Simulation summary

Within ωB97X-D3(BJ), gaseous Te(NMe2)(OH)⁺ (doublet, cation of: (dimethylamido)(hydroxo)tellurium) is found to have a zero point energy (ZPE) of 2.614 eV.
Within r2SCAN-D4//ωB97X-D3(BJ), the gas-phase dissociation ZnEtBr → ZnBr + C2H5 (remark: not checked against measurements) is found to have a bond dissociation energy (BDE) at 0 K of 2.67 eV.
Within ωB97M-V//ωB97X-D3(BJ), gaseous NiHCp (remark: the singlet is spin-contaminated, so the true gap may be twice this) is found to have an energy of the singlet state with respect to the triplet state of 37.1 kJ/mol.
Within ωB97M-V//ωB97X-D3(BJ), gaseous Hf(NH2)(NMe2) (name: amido(dimethylamido)hafnium) (remark: not checked against measurements; more diffuse functions might bind the anion more) is found to have an adiabatic EA of 0.01 eV and an anion vertical detachment energy of 0.10 eV.
the carbon-containing 86° asymmetric GB with boundary planes (8 -9 1 5) and (4 -3 -1 -15) in hcp ruthenium (lowest-energy solute arrangement identified, 3.86 per nm²) was studied in LAK + Landauer transport (remark: the same calculation in r2SCAN missed its lab check on pure metals' clean boundaries; the solute changed the boundary's structure), where its Δγ_GB (specific resistance change from the clean GB) equals -0.019 fΩ m², its Sharvin-corrected specific resistance equals 0.803 fΩ m², its mean electron reflectivity seen from the (8 -9 1 5) grain equals 53.9 %, its mean electron reflectivity seen from the (4 -3 -1 -15) grain equals 59.9 % and its Landauer conductance per unit area equals 0.7087 ×10¹⁵ S/m².
Within DFT (r2SCAN), zirconium substituting for boron in Al7BN8 (Cm, #8) (atomically ordered alloy) is found to have a r_min(Zr–N), charge state q = +1 of 2.05 angstrom, a Zr off-site displacement, q = +1 of 0.18 angstrom, a r_min(Zr–N), charge state q = 0 of 2.09 angstrom, a Zr off-site displacement, q = 0 of 0.34 angstrom, a r_min(Zr–N), charge state q = -1 of 2.06 angstrom and a Zr off-site displacement, q = -1 of 0.20 angstrom.
The etch step (*N)2(*NH)Si(OH) + H2O(g) → (*N)2Si(OH)2···*NH2 (H2O adding across the Si-N back bond (to *NH)) on β-Si3N4(0001) (OH: 6.0 nm⁻², NH: 6.0 nm⁻²) (simulation box with 1.50 nm² in-plane area) was studied in r2SCAN+rVV10 (remark: the surface is metastable, as it has a lower form), where its d(Si–O) of the new bond in the product equals 1.77 angstrom and its d(N–H) of the new bond in the product equals 1.03 angstrom.
Within RPBE ΔSCF on r2SCAN+rVV10 geometries, a surface Co atom (bonded to 9 Co, and to O of the adsorbate; 0.2 Å above the adsorbate-free surface's top heavy atom; one of 6 alike) beside reacted MeSO3H (split into CH3O2S (on Co) and OH (on Co)) on bare Co(0001) (coverage 1.19 per nm²) (remark: its lab check passed, but had no case like this; other products may be lower; about the mean of a spin-split line) is found to have a Co 2p3/2 binding energy shift relative to the substrate peak of -0.19 eV.
Within r2SCAN+rVV10, a slab model of the monoclinic HfO2 (001) surface (P21/c, free-standing, 6 cation layers) (O → NH substitution, 2 per 26 Å² on each side) (remark: not checked against measurements) is found to have an avg. bond length of surface O (CN = 3) of 2.07 angstrom and an avg. Bader charge of surface O (CN = 3) of -1.29 e.
Within PBE0-D3(BJ), the gas-phase reaction Pt(PMe3)2 → Pt(PMe3) + PMe3 is found to have a d(Pt-P) to the leaving ligand in the reactant of 2.228 angstrom, a cumulative Wiberg-Mayer bond order of the leaving ligand to the remaining fragment of 0.62, a relaxed force constant of the dissociating bond of 206 N/m, a net charge on the dissociating ligand in the undissociated reactant from Bader analysis of 0.27 e and a vertical electronic dissociation energy (unrelaxed fragments) of 247 kJ/mol.
Interstitial Co in Cu2O (Pn-3m) was studied in hybrid DFT (HSE06) (remark: a lower state may be missing; spin-orbit coupling matters here, and is left out; a less sure level; may be too deep; less sure for a partly filled d or f shell; this method missed its lab check), where its transition level ε(+1/0) measured from the VBM equals 1.84 eV and its transition level ε(+1/0) measured down from the CBM equals 0.19 eV.
An ordered monolayer of the thiol C12H23F3S (R-SH → RS* + ½ H2, R = 12,12,12-trifluorododecyl) on adsorbate-free Cu(100) surface (molecular coverage 3.94 nm⁻², 1 per periodic cell) was studied in rev-vdW-DF2 (remark: not checked against measurements), where its work function of the surface without the monolayer equals 4.82 eV.